| formula | system | theory | remark | E_TS − E(separated reactants) [eV] | energy barrier with respect to the adsorbed state [eV] | ΔE_TS, inhibited minus uninhibited surface, each at its best site [eV] |
|---|---|---|---|---|---|---|
| amorphous SiO2 surface with an OH density of 4.1 nm⁻² | reaction Ru(tmm)(CO)3 → Ru(tmm)(CO)2* + CO (Ru(tmm)(CO)3 = tricarbonyl(trimethylenemethane)ruthenium) at a full inhibitor layer of acetic acid (bound by AcOH + OH* → C2H3O2* + H2O; 3.4 per nm²), simulation cell cross-section 1.45 nm² | r²SCAN+rVV10 | not checked against measurements; from a constrained structure, not a true saddle; one patch of a glass that a learned potential made; the constraint may raise the top; the slab has a lower form | 1.48 | 2.09 | 0.44 |